At the PBE0-D3(BJ) level, the gas-phase reaction In(NMe2)2(OH) → In(NMe2)(OH) + NMe2 shows a In-N distance to the leaving ligand in the reactant of 2.013 Å, a total Wiberg-Mayer bond order to the leaving ligand of 0.87, a relaxed force constant of the bond that breaks of 250 N/m, a Bader charge on the leaving ligand in the reactant of -0.52 e and an electronic dissociation energy to unrelaxed fragments of 223 kJ/mol.